Computed values

BEEF-vdW gives the Br6Fr2W(111) surface (space group Fm-3m, No. 225) (film thickness 6.2 Å) a work function of 4.21 eV.

HSE06 predicts that a (101)-cut slab of AlHf5Pb2 (about 7 Å thick, with germanium in place of the outermost lead) has a work function of 3.61 eV.

r2SCAN+SOC predicts that the B19 PtV(001) surface (space group Pmma, No. 51) (film thickness 19.0 Å) (remark: doubtful: it includes the strain energy of another functional's geometry) has a specific surface energy of 2.14 J m⁻².

r2SCAN+D3(BJ) predicts that the (001) surface of SrIrSi (space group P213) (9.7 Å film) has a computed E_g of 0.00 eV.